an unsupported (001) nanosheet comprising 6 cationic layers of t-ZrO2 (P42/nmc) (indexing cell 3.6 Å × 3.6 Å × 5.2 Å, H2O uptake of 4 per 26 Å² per side) was studied in r2SCAN on r2SCAN+rVV10 geometries (remark: not checked against measurements), where its E(parent bulk) − E(monoclinic P21/c bulk) equals 79.8 meV per cation.
The APB on (110) in indium phosphide (InP) (F-43m, cubic) (with in-plane displacement from the ideal configuration, biaxial strain ε∥ = +2%) was studied in PBEsol on r2SCAN geometries (remark: not checked against measurements), where its fault energy per unit area equals 360 mJ/m².